Calculated properties

ScRu2RhGa4 in R-3m, In substituting for Ga (next to 6 Ga, 1 Rh, 4 Ru and 3 Sc), 1 in 16 by DFT-r2SCAN -> electronic density of states near the Fermi level (within about 0.4 eV) 0.355 states/eV per atom
Ta5Mo4 in P-3m1, W substituting for Mo (next to 8 Ta), 1 in 16 by DFT-r2SCAN -> electronic density of states near the Fermi level (within about 0.4 eV) 0.788 states/eV per atom
CaCuP in P63/mmc by DFT (LDA) (remark: doubtful: the average over energy may be far from the value at the Fermi level itself, and can even change the other way) -> electronic density of states near the Fermi level (within about 0.4 eV) 0.218 states/eV per atom
LiSr2RuO6 in P21/c, K substituting for Sr, 1 in 8 by GAM -> electronic density of states near the Fermi level (within about 0.4 eV) 0.441 states/eV per atom, spin polarization around the Fermi energy 29.07 %, total spin moment ms of the cell 2.247 μB, highest spin moment of any atom 0.409 μB
Fe8Co2Pd4CuNi in I4/mmm by N12 -> electronic density of states near the Fermi level (within about 0.4 eV) 0.969 states/eV per atom, spin polarization around the Fermi energy -47.29 %, highest spin moment of any atom 2.610 μB
Mg4AuCu in I422 by DFT-HSE06 -> electronic density of states near the Fermi level (within about 0.4 eV) 0.307 states/eV per atom
Ba2Rh in P-3m1, neutral v_Rh center (site 2 of 2), 36-atom cell by DFT-PBEsol -> electronic density of states near the Fermi level (within about 0.4 eV) 0.677 states/eV per atom
Y2Pd3ZnSi4 in P-4m2, Fe substituting for Pd (5-fold site), 1 in 12 by DFT-HSE06 -> electronic density of states near the Fermi level (within about 0.4 eV) 0.274 states/eV per atom
BaCo2S3 in Cmcm, Br substituting for S (4-fold site), 1 in 12 by DFT-PBEsol -> electronic density of states near the Fermi level (within about 0.4 eV) 0.781 states/eV per atom, spin polarization around the Fermi energy -2.25 %, total spin moment ms of the cell 8.96 μB, highest spin moment of any atom 1.243 μB
Sr4Zn in Pm-3m, Al_Zn center, 1 in 8 by BEEF-vdW -> electronic density of states near the Fermi level (within about 0.4 eV) 1.344 states/eV per atom
Ga2Al3N4P in I-4m2 by DFT-PBEsol -> electronic density of states near the Fermi level (within about 0.4 eV) 0.034 states/eV per atom
VMo2CrN4 in P3m1 by vdW-DF2 -> electronic density of states near the Fermi level (within about 0.4 eV) 0.430 states/eV per atom
D03 Cu3Al, Ge_Al center, 1 in 8 by HSE12 -> electronic density of states near the Fermi level (within about 0.4 eV) 0.217 states/eV per atom
Zr3Ta4C7 in Cm, Hf substituting for Zr (site 2 of 3), 1 in 9 by DFT (LDA) -> electronic density of states near the Fermi level (within about 0.4 eV) 0.277 states/eV per atom
SrCaIr2Si2 in P4mm, neutral Ir vacancy, 24-atom cell by DFT-HSE06 -> electronic density of states near the Fermi level (within about 0.4 eV) 0.412 states/eV per atom
IrAu2Zn5 in C2/m, neutral v_Au center, 32-atom cell by DFT-PBEsol -> electronic density of states near the Fermi level (within about 0.4 eV) 0.300 states/eV per atom